Simulation summary

We ran DFT-PBEsol on a copper atom occupying a cadmium lattice site (site 1 of 2) in rhombohedral ordered Cd0.5Zn0.5Se0.75Te0.25 [R3m] (substituted fraction x = 1/8) and found that its calculated largest gap near EF is 0.432 eV and its calculated E_LUMO − E_HOMO is 0.000 eV.